Within PET-OMAD-S (machine-learned potential), Cu₂Ga₇Sr₃ (space group No. 12) is found to have a wavenumber of the lowest-lying optical phonon at the Brillouin zone centre (negative if imaginary) of 66.65 cm-1.

Within hybrid DFT (HSE06), a neutral Li interstitial in Ag3As2O8 (space group P-1) (26-atom cell, from the pure elements) (remark: doubtful: it includes the strain energy of another functional's geometry) is found to have a defect formation enthalpy ΔHf of -4.08 eV.

Within hybrid DFT (HSE06), Bi₅PtSr₈ (space group No. 82) is found to have an average DOS within approximately ±0.4 eV of the Fermi level of 0.475 states/eV per atom.

A neutral native platinum interstitial in Au₂PtY (space group No. 119) (36-atom supercell, elemental reference states) was studied in PET-OMat-S (machine-learned potential), where its defect formation enthalpy ΔHf equals 1.88 eV.

Al₅Sb₃Se₃ (space group No. 25) was studied in AM05, where its calculated widest gap in the density of states around EF equals 0.764 eV and its calculated HOMO-LUMO gap equals 0.764 eV.

Mg3ZnGa2P2N8 (space group P1) was studied in hybrid DFT (HSE06), where its average electron effective mass equals 0.33 m_0.

A neutral vacant vanadium site in F₁₂NiV₂ (space group No. 2) (45-atom supercell, elemental reference states) was studied in r2SCAN+rVV10 (remark: doubtful: the run may have ended in a false, metastable or unconverged electronic or spin state), where its defect formation enthalpy ΔHf equals 19.19 eV.

Fluorine replacing oxygen (site 4 of 4) in Cu₃Nb₂O₈ (space group No. 2) (1/16 substitution) was studied in DFT (r2SCAN) (remark: not the ground state), where its lattice constant a equals 5.239 angstrom, its cell parameter along the b axis equals 5.483 angstrom, its unit cell dimension c equals 6.003 angstrom, its mean dopant–neighbour distance over the 3 closest atoms equals 2.222 angstrom and its volume change per atom equals 0.900 %.

Lithium replacing magnesium (site 1 of 3) in Ga₃Mg₃Zr₂ (space group No. 47) (1/12 substitution) was studied in r2SCAN-L, where its average DOS within approximately ±0.4 eV of the Fermi level equals 0.349 states/eV per atom.

Within PET-OMat-S (machine-learned potential), silicon replacing germanium (9-fold site) in Ge₄Ni₄Sc₃ (space group No. 71) (1/12 substitution) is found to have an energy of substitution of -0.12 eV.

Within DFT (PBEsol), InAl4P5 (space group Cm) is found to have a Voigt–Reuss–Hill shear modulus of 42.57 GPa, a Hill-averaged Young's modulus of 109.0 GPa, a Hill-averaged Poisson ratio of 0.280 and a theoretical Vickers hardness (Hv, empirical model) of 6.428 GPa.

The (110) surface of Si2C (space group I41/amd) (6.9 Å film) was studied in DFT (r2SCAN), where its vacuum work function equals 5.07 eV.

a La₂Rh(112̄0) slab (space group No. 166) (10.6 Å slab) was studied in DFT (r2SCAN), where its average DOS within approximately ±0.2 eV of the Fermi level equals 0.930 states/eV per atom.

a CdHg₄S₂Se₃(1 0 0) slab (space group No. 44) (4.3 Å slab) was studied in DFT-LDA (remark: doubtful: it includes the strain energy of another functional's geometry), where its surface energy equals 0.29 J/m².

Within DFT-LDA, the (100) surface of In2AlSb3 (space group Pmmn) (12.5 Å film) is found to have a vacuum work function of 4.44 eV.

Niobium replacing molybdenum in La₂MoO₆ (space group No. 14) (1/4 substitution) was studied in r2SCAN+rVV10, where its energy of substitution equals -0.31 eV.

Within DFT (r2SCAN), indium replacing lutetium in scheelite-type LuO₄P (1/4 substitution) is found to have a lattice constant a of 4.737 angstrom, a unit cell dimension c of 11.04 angstrom, a mean dopant–neighbour distance over the 8 closest atoms of 2.317 angstrom and a volume change per atom of -0.713 %.

Within WC, MgO₄SnZn (space group No. 8) is found to have a calculated HOMO-LUMO gap of 0.341 eV.

Within DFT (r2SCAN), a CaCl₃Rb(1 0 0) slab (space group No. 127) (11.1 Å slab) is found to have an ionization potential (IP) of 7.38 eV.

Within MACE-MPA-0 (machine-learned potential), AuC₂Nb₄Si (space group No. 187) is found to have a Voigt–Reuss–Hill shear modulus of 70.97 GPa, a Hill-averaged Young's modulus of 187.9 GPa, a C11 of 251.3 GPa, a C12 of 120.7 GPa, a C13 of 147.2 GPa and a C33 of 272.2 GPa.

Ag₄AlAu₅ (space group No. 123) was studied in PET-MAD-S 1.6 (machine-learned potential), where its volume equals 17.3 Å^3/atom.

Within hybrid DFT (HSE06), Sn substituting for Al in RhGa4Al (space group I4/mcm) (1 in 4) (remark: doubtful) is found to have an energy of substitution of 0.97 eV.

InZnZr₂ (space group No. 123) was studied in r2SCAN+SOC, where its average DOS within approximately ±0.4 eV of the Fermi level equals 0.781 states/eV per atom.

a MgSiTe₄Tl₂(1 0 0) slab (space group No. 121) (12.5 Å slab) was studied in DFT (r2SCAN), where its ionization potential (IP) equals 5.68 eV.